DFT results

crystal; system; functional; remark; result
monoclinic ZrO2; Pt incorporated on the Zr sublattice, charge 0, atom: Pt with 6 O at 1.98 to 2.14 Å, part of the defect; r2SCAN ΔSCF; such values missed their lab check, which had only other elements; "core-level Pt 4f binding-energy shift (relative to Pt on Zr's site at charge -2) 2.88 eV; initial-state part of the Pt 4f shift (relative to Pt on Zr's site at charge -2) 3.14 eV; final-state (screening) part of the Pt 4f shift (relative to Pt on Zr's site at charge -2) -0.26 eV"
amorphous SiO2 film between (111)-oriented platinum electrodes; "Pt atom (bonded to 1 O at 2.00 Å and 9 Pt at 2.72 to 2.86 Å; in the electrode's outer plane) in a stack"; LAK ΔSCF on r2SCAN geometries; "atoms' shifts narrowly missed their lab check; one small model of the interface; the stack has a lower, rebuilt form"; core-level Pt 4f binding-energy shift (relative to the mean line inside the electrode) 0.41 eV